Ca$_{2}$Pd$_{2}$Cu (space group Immm, no. 71) was studied in r2SCAN, where its V/N equals 21 Å³/atom. Within HSE06, La$_{2}$Ag$_{3}$NiAl$_{2}$ (space group P3m1, no. 156) (remark: doubtful: it includes the strain energy of another functional's geometry) is found to have an E$_{f}$ of -0.3 eV/atom. B2 LaIn was studied in HSE06 (remark: without LO-TO splitting), where its maximum zone-center phonon frequency (no LO-TO splitting) equals 99 cm^-1. SrPb$_{2}$SiCl$_{2}$ (space group Immm, no. 71) was studied in rVV10, where its softest optical mode frequency at q = 0 (negative if unstable) equals 36.79 cm^-1.